DD-PBE0 on HSE06 geometries run on α-Al2O3 (R-3c, no. 167), Sb_Al center, charge +1, spin 1/2, about C3 symmetry, nucleus: Al with 6 O at 1.81 to 1.98 Å, 2.93 Å from the atom with the most spin, mean of 3 alike (remark: this charge is never the stable one; the isotropic part lacks core polarization) finished: isotropic ²⁷Al hyperfine coupling a = -4.06 MHz, axial ²⁷Al hyperfine coupling b (A∥ = a + 2b) = 0.38 MHz
PBEsol on HSE06 geometries run on AlN, C_N–V_N, charge +1, spin 1/2, about Cs symmetry, nucleus: Al with 3 N at 1.90 to 1.92 Å and 1 C at 1.99 Å, 5.98 Å from the atom with the most spin (remark: the isotropic part lacks core polarization) finished: isotropic ²⁷Al hyperfine coupling a = 29.9 MHz, axial ²⁷Al hyperfine coupling b (A∥ = a + 2b) = 4.08 MHz